Simulation summary

r2SCAN+rVV10 run on PbTa2N2Cl6 (space group #12) finished: density = 5.59 g/cm³, energy above competing phases = 21 meV/atom, cohesive energy = 4.87 eV/atom
r²SCAN run on cubic NiP2 (space group Pa-3) finished: shear modulus = 120 GPa, Young's modulus = 287 GPa
r2SCAN+rVV10 run on BiMg2Te2 (space group #164) finished: volume = 33.8 Å³ per atom
r2SCAN+rVV10 run on Ge3I4Br2 (space group #43) finished: density = 4.72 g/cm³, energy above competing phases = 28 meV/atom, cohesive energy = 2.69 eV/atom
r²SCAN run on MoAs2S (space group P-1), (101) surface finished: work function = 4.76 eV
r2SCAN+rVV10 run on CaCdGe2N4 (space group Pc) finished: shear modulus = 63 GPa, Young's modulus = 165 GPa
r²SCAN run on (10-12) HfMoC2 surface (space group #194) finished: surface energy = 2.67 J/m²
r²SCAN run on LuYAl2O6 (space group #11) finished: formation energy = -3.63 eV per atom